| crystal | space group | method | remark | ΔH$_{mix}$ relative to AlN (F$\bar{4}$3m) and GaN (F$\bar{4}$3m) [meV atom⁻¹] |
|---|---|---|---|---|
| cubic Ga$_3$AlN$_4$ | No. 215 | r²SCAN+D3(BJ) | doubtful: it includes the strain energy of another functional's geometry | 0.361 |
| cubic GaAl$_3$N$_4$ | No. 215 | RPA@r²SCAN | - | -0.156 |